LiCu3H4 in Pnma | HSE06 | computed band gap 1.08 eV
KCu2SbSe4 in I-42m | HSE06 | computed band gap 1.16 eV
KInP2 in P21 | r2SCAN+rVV10 | computed band gap 1.36 eV
Li7I6Br in R3, No. 146 | HSE06 | computed band gap 5.39 eV
CaGeO3 perovskite in Pnma, No. 62 | DD-RSH-CAM with spin-orbit coupling | computed band gap 5.13 eV
Co24Ta5 in I-43m, No. 217 | r²SCAN | computed band gap 0.00 eV
Ir5Ag3S9 in P-31m, No. 162 | HSE06 | computed band gap 1.78 eV
IrScLiAs in F-43m, No. 216 | r²SCAN | computed band gap 0.00 eV
thoreaulite (Ta2SnO6) | HSE06 | computed band gap 3.06 eV
Be2W2TiC4 in R-3m, No. 166, spin-unpolarized | HSE06 | computed band gap 0.00 eV
Sc6O5N in P4/mmm, No. 123 | r²SCAN | computed band gap 0.00 eV
ordered In0.4Al0.6As in Imm2, No. 44 | DD-r2SCANH with spin-orbit coupling | computed band gap 1.89 eV